Sc₂YN₃ (space group Immm) / GGA-PBE / ρ_calc 4.837 g/cm³ / mean distance to the closest neighbouring atom 2.280 Å / lattice parameter a 3.284 Å / b lattice parameter 4.676 Å / lattice constant c 9.874 Å / average distance from the Y site to its 6 nearest neighbors 2.371 Å